DFT results

According to r²SCAN on r²SCAN+rVV10 geometries, a surface Ir atom (bonded to 9 Ir, and to Cl and Hf of the adsorbate; 0.1 Å above the adsorbate-free surface's top heavy atom) beside intact adsorbed HfCl4 on pristine iridium (111) substrate (adsorption density 0.98 nm⁻²) has a ground-state partial charge on Ir from Bader analysis of -0.03 e and a Bader atomic charge q(Ir) in the core-hole final state, hole charge counted of -0.17 e.